We ran DFT-r2SCAN on an O atom (bonded to 1 In and 2 Ga; to 2 In and 2 Ga without the defect; 2.40 Å from the defect) at an O vacancy holding two H (charge +2; as one H on metal and a hydroxyl; the missing O was bonded to 1 In and 2 Ga; nearest metals Ga at 1.9 Å, Ga at 2.1 Å, In at 2.3 Å, Zn at 2.9 Å and Zn at 3.1 Å) in InGaZnO$_{4}$ in the amorphous state (remark: not checked against measurements; a learned potential made the glass; includes a lasting rearrangement of the glass; without the cell's charged background, about 0.2 eV higher per unit of positive charge; with the core hole its sign may differ) and found that its initial-state contribution to the O 1s binding energy shift from the average over O atoms in the defect-free film is 0.53 eV and its ΔE$_{B}$(O 1s, initial state) with respect to the same site in the defect-free cell is 0.55 eV.